Calculated properties

Crystal; Space group; System; Functional; Volume [Å³ per atom]
ZrSi3O8; R3m; at 1 GPa; PET-OMAD-S+D3(BJ) (machine-learned potential); 19.6